Relaxed structures from a DFT study of N on C's site next to Si on C's site in C (Fd-3m)

They can include metastable forms, forms that only their symmetry keeps from distorting, and reference structures, such as a clean host or a free molecule. Many lattices were held, and may come from another functional. Learned potentials proposed many of the starting structures, and made any amorphous part.

A supercell with the defect (94 C, 1 N and 1 Si atoms, charge -1), relaxed in r2SCAN:
96
Lattice="-7.1196 3.5598 3.5598 -7.1196 -5.3397 1.7799 0 1.7799 8.8994" pbc="T T T"
C -2.234 -0.439 1.332
C -4.006 -2.218 1.351
C -4.898 -3.121 2.238
C -3.129 -1.327 2.229
C -4.899 0.442 2.226
C -1.346 0.439 2.222
C -7.561 -4.007 3.118
C -5.77 -2.242 3.142
C -7.556 -0.446 3.122
C -4.005 -0.428 3.104
C -5.785 1.332 3.103
C -2.222 1.342 3.103
C -6.638 -3.167 4.043
C -10.238 -3.104 3.996
C -8.431 -1.344 4.025
C -4.89 -1.292 3.988
C -6.68 0.453 4.002
C -3.108 0.453 3.991
C -8.465 2.232 4.009
C -4.9 2.206 3.979
C -11.125 -2.224 4.887
C -7.528 -2.233 4.913
C -3.985 -2.075 4.905
C -9.342 -0.446 4.905
C -5.783 -0.417 4.888
C -2.192 -0.409 4.891
C -7.576 1.335 4.893
C -3.996 1.326 4.871
C -5.783 3.074 4.857
C -8.441 -3.115 5.778
C -13.798 -1.343 5.781
C -10.239 -1.338 5.787
C -6.685 -1.285 5.789
C -3.063 -1.254 5.781
C -8.474 0.453 5.792
C -4.891 0.461 5.783
C -1.308 0.462 5.777
C -6.69 2.209 5.776
C -3.108 2.193 5.753
N -4.789 -2.612 5.891
C -7.539 -4.005 6.656
C -9.335 -2.231 6.661
C -5.767 -2.065 6.695
C -11.144 -0.463 6.687
C -7.569 -0.423 6.666
C -3.985 -0.397 6.689
C -9.375 1.332 6.684
C -5.79 1.334 6.672
C -2.206 1.337 6.664
C -7.604 3.074 6.675
C -6.653 -3.1 7.538
C -12.043 -1.408 7.536
C -8.441 -1.327 7.54
C -6.706 3.937 7.54
C -4.897 -1.251 7.62
C -10.269 0.443 7.579
C -6.684 0.455 7.571
C -3.104 0.467 7.571
C -8.482 2.207 7.564
C -4.902 2.209 7.562
C -11.11 -2.284 8.397
C -7.549 -2.214 8.439
C -12.963 -0.666 8.396
C -9.33 -0.459 8.422
C -5.782 -0.405 8.489
C -7.587 1.32 8.459
C -4.004 1.342 8.459
C -0.449 1.333 8.457
C -5.84 3.057 8.468
C -10.172 -1.427 9.222
C -8.438 -3.119 9.337
C -8.463 0.437 9.347
C -3.124 2.233 9.337
C -6.673 -1.327 9.35
C -4.899 0.461 9.368
C -6.704 2.189 9.352
Si -11.278 -0.401 10.079
C -9.333 -2.235 10.213
C -5.786 -2.225 10.238
C -7.566 -0.449 10.241
C -9.322 1.366 10.243
C -7.559 3.12 10.238
C -4.022 3.112 10.235
C -5.788 1.327 10.25
C -8.459 -1.335 11.122
C -6.673 0.431 11.143
C -8.442 2.24 11.128
C -6.691 4.013 11.136
C -12.138 -1.418 11.19
C -10.176 0.512 11.186
C -12.932 -0.446 12.032
C -9.324 -0.427 12.029
C -11.114 1.37 12.039
C -9.342 3.123 12.021
C -12.016 0.452 12.907
C -10.237 2.242 12.926

A supercell with the defect (94 C, 1 N and 1 Si atoms, charge -1), relaxed in HSE06:
96
Lattice="-7.1196 3.5598 3.5598 -7.1196 -5.3397 1.7799 0 1.7799 8.8994" pbc="T T T"
C -2.234 -0.439 1.332
C -4.006 -2.218 1.351
C -4.898 -3.121 2.238
C -3.128 -1.327 2.229
C -4.898 0.443 2.226
C -1.344 0.439 2.223
C -7.56 -4.008 3.12
C -5.769 -2.242 3.143
C -7.557 -0.446 3.122
C -4.005 -0.427 3.103
C -5.785 1.332 3.103
C -2.221 1.342 3.103
C -6.635 -3.166 4.046
C -10.238 -3.104 3.995
C -8.431 -1.344 4.024
C -4.889 -1.29 3.987
C -6.68 0.454 4.002
C -3.107 0.453 3.991
C -8.465 2.232 4.009
C -4.899 2.205 3.979
C -11.125 -2.224 4.887
C -7.528 -2.233 4.913
C -3.983 -2.072 4.903
C -9.342 -0.446 4.904
C -5.784 -0.417 4.888
C -2.191 -0.407 4.891
C -7.577 1.335 4.893
C -3.996 1.325 4.871
C -5.783 3.073 4.856
C -8.44 -3.115 5.778
C -13.797 -1.344 5.782
C -10.239 -1.338 5.787
C -6.686 -1.283 5.789
C -3.062 -1.252 5.781
C -8.474 0.454 5.792
C -4.891 0.461 5.782
C -1.307 0.462 5.778
C -6.69 2.209 5.776
C -3.107 2.191 5.753
N -4.786 -2.595 5.894
C -7.538 -4.005 6.656
C -9.334 -2.232 6.661
C -5.769 -2.061 6.697
C -11.144 -0.463 6.687
C -7.57 -0.422 6.666
C -3.986 -0.398 6.689
C -9.376 1.332 6.684
C -5.79 1.334 6.672
C -2.205 1.337 6.665
C -7.604 3.073 6.674
C -6.652 -3.098 7.538
C -12.039 -1.412 7.534
C -8.441 -1.327 7.539
C -6.708 3.932 7.543
C -4.898 -1.249 7.621
C -10.27 0.444 7.58
C -6.684 0.455 7.572
C -3.104 0.466 7.571
C -8.481 2.207 7.564
C -4.902 2.208 7.563
C -11.109 -2.288 8.396
C -7.549 -2.214 8.439
C -12.952 -0.668 8.405
C -9.33 -0.459 8.422
C -5.783 -0.404 8.49
C -7.587 1.319 8.46
C -4.004 1.342 8.46
C -0.449 1.333 8.457
C -5.842 3.054 8.469
C -10.17 -1.43 9.219
C -8.437 -3.119 9.337
C -8.464 0.436 9.347
C -3.124 2.234 9.337
C -6.673 -1.327 9.35
C -4.898 0.461 9.369
C -6.705 2.187 9.353
Si -11.294 -0.402 10.063
C -9.333 -2.235 10.214
C -5.786 -2.225 10.238
C -7.566 -0.449 10.242
C -9.324 1.365 10.242
C -7.559 3.119 10.238
C -4.022 3.112 10.235
C -5.788 1.327 10.251
C -8.458 -1.335 11.124
C -6.673 0.431 11.144
C -8.443 2.239 11.128
C -6.691 4.013 11.137
C -12.141 -1.421 11.192
C -10.179 0.51 11.183
C -12.932 -0.445 12.033
C -9.325 -0.427 12.028
C -11.116 1.37 12.038
C -9.342 3.123 12.02
C -12.016 0.452 12.906
C -10.237 2.241 12.925

A supercell with the defect (94 C, 1 N and 1 Si atoms, charge -1), relaxed in PBEsol:
96
Lattice="-7.1196 3.5598 3.5598 -7.1196 -5.3397 1.7799 0 1.7799 8.8994" pbc="T T T"
C -2.234 -0.439 1.333
C -4.006 -2.218 1.351
C -4.898 -3.121 2.238
C -3.128 -1.327 2.229
C -4.899 0.442 2.226
C -1.344 0.439 2.223
C -7.559 -4.007 3.12
C -5.769 -2.241 3.142
C -7.557 -0.446 3.122
C -4.005 -0.426 3.103
C -5.785 1.332 3.103
C -2.221 1.342 3.103
C -6.636 -3.165 4.046
C -10.238 -3.104 3.995
C -8.432 -1.344 4.024
C -4.89 -1.289 3.985
C -6.68 0.454 4.002
C -3.108 0.453 3.991
C -8.465 2.233 4.01
C -4.899 2.205 3.979
C -11.125 -2.224 4.887
C -7.528 -2.232 4.913
C -3.983 -2.073 4.901
C -9.342 -0.446 4.904
C -5.783 -0.416 4.888
C -2.191 -0.408 4.89
C -7.576 1.335 4.894
C -3.996 1.325 4.871
C -5.783 3.074 4.857
C -8.44 -3.115 5.778
C -13.797 -1.343 5.783
C -10.239 -1.339 5.787
C -6.688 -1.282 5.788
C -3.063 -1.254 5.782
C -8.475 0.454 5.792
C -4.891 0.461 5.783
C -1.307 0.462 5.778
C -6.689 2.21 5.776
C -3.106 2.191 5.752
N -4.801 -2.602 5.879
C -7.538 -4.005 6.657
C -9.334 -2.232 6.661
C -5.771 -2.061 6.696
C -11.142 -0.464 6.686
C -7.57 -0.421 6.666
C -3.985 -0.398 6.689
C -9.376 1.332 6.684
C -5.789 1.334 6.672
C -2.204 1.337 6.665
C -7.603 3.074 6.675
C -6.652 -3.099 7.538
C -12.038 -1.409 7.536
C -8.44 -1.327 7.539
C -6.706 3.936 7.545
C -4.896 -1.251 7.62
C -10.27 0.442 7.579
C -6.684 0.455 7.572
C -3.104 0.467 7.572
C -8.482 2.207 7.565
C -4.902 2.209 7.563
C -11.108 -2.287 8.397
C -7.548 -2.214 8.439
C -12.957 -0.665 8.401
C -9.33 -0.459 8.422
C -5.783 -0.404 8.49
C -7.588 1.319 8.46
C -4.004 1.342 8.46
C -0.449 1.333 8.458
C -5.841 3.054 8.47
C -10.165 -1.434 9.219
C -8.436 -3.12 9.337
C -8.465 0.436 9.348
C -3.123 2.233 9.338
C -6.673 -1.327 9.35
C -4.898 0.462 9.368
C -6.706 2.187 9.354
Si -11.29 -0.406 10.067
C -9.331 -2.236 10.214
C -5.786 -2.225 10.238
C -7.566 -0.449 10.242
C -9.324 1.365 10.242
C -7.559 3.12 10.238
C -4.02 3.111 10.236
C -5.788 1.327 10.251
C -8.459 -1.335 11.124
C -6.674 0.431 11.144
C -8.443 2.24 11.129
C -6.691 4.012 11.138
C -12.142 -1.424 11.196
C -10.179 0.513 11.184
C -12.932 -0.445 12.033
C -9.325 -0.427 12.027
C -11.116 1.37 12.038
C -9.342 3.123 12.021
C -12.016 0.452 12.906
C -10.237 2.241 12.926

A supercell with the defect (94 C, 1 N and 1 Si atoms, charge -1), relaxed in RPBE:
96
Lattice="-7.1196 3.5598 3.5598 -7.1196 -5.3397 1.7799 0 1.7799 8.8994" pbc="T T T"
C -2.234 -0.439 1.333
C -4.006 -2.218 1.351
C -4.898 -3.121 2.238
C -3.128 -1.327 2.229
C -4.899 0.443 2.226
C -1.344 0.439 2.223
C -7.558 -4.007 3.121
C -5.769 -2.241 3.143
C -7.557 -0.446 3.122
C -4.005 -0.426 3.102
C -5.785 1.332 3.103
C -2.221 1.343 3.103
C -6.634 -3.165 4.048
C -10.238 -3.104 3.995
C -8.432 -1.344 4.024
C -4.89 -1.288 3.985
C -6.681 0.454 4.002
C -3.107 0.453 3.991
C -8.465 2.232 4.01
C -4.899 2.206 3.979
C -11.125 -2.224 4.887
C -7.528 -2.232 4.913
C -3.982 -2.071 4.899
C -9.343 -0.446 4.904
C -5.784 -0.416 4.887
C -2.191 -0.408 4.89
C -7.577 1.335 4.893
C -3.996 1.325 4.871
C -5.783 3.074 4.858
C -8.44 -3.115 5.778
C -13.797 -1.343 5.783
C -10.239 -1.338 5.787
C -6.689 -1.281 5.788
C -3.062 -1.254 5.781
C -8.475 0.454 5.792
C -4.891 0.461 5.782
C -1.307 0.462 5.778
C -6.689 2.21 5.776
C -3.106 2.191 5.753
N -4.799 -2.601 5.88
C -7.538 -4.004 6.657
C -9.334 -2.232 6.661
C -5.772 -2.06 6.697
C -11.143 -0.463 6.687
C -7.571 -0.421 6.666
C -3.985 -0.398 6.689
C -9.375 1.332 6.684
C -5.79 1.334 6.672
C -2.204 1.336 6.665
C -7.603 3.075 6.674
C -6.652 -3.099 7.538
C -12.038 -1.41 7.536
C -8.441 -1.327 7.54
C -6.706 3.935 7.545
C -4.897 -1.251 7.621
C -10.269 0.443 7.579
C -6.684 0.455 7.572
C -3.104 0.467 7.572
C -8.481 2.207 7.564
C -4.902 2.209 7.563
C -11.108 -2.287 8.397
C -7.548 -2.214 8.439
C -12.95 -0.665 8.408
C -9.33 -0.458 8.423
C -5.783 -0.404 8.49
C -7.588 1.319 8.46
C -4.004 1.342 8.46
C -0.449 1.333 8.458
C -5.841 3.054 8.47
C -10.167 -1.432 9.221
C -8.436 -3.12 9.337
C -8.465 0.436 9.348
C -3.123 2.234 9.338
C -6.673 -1.327 9.351
C -4.898 0.462 9.369
C -6.705 2.187 9.354
Si -11.296 -0.407 10.061
C -9.331 -2.236 10.215
C -5.786 -2.225 10.238
C -7.567 -0.449 10.242
C -9.325 1.364 10.242
C -7.559 3.119 10.238
C -4.02 3.112 10.235
C -5.788 1.327 10.252
C -8.458 -1.335 11.124
C -6.674 0.431 11.144
C -8.443 2.239 11.129
C -6.691 4.013 11.137
C -12.14 -1.422 11.194
C -10.182 0.509 11.18
C -12.932 -0.445 12.033
C -9.327 -0.427 12.026
C -11.116 1.369 12.037
C -9.342 3.123 12.021
C -12.016 0.452 12.906
C -10.237 2.241 12.925
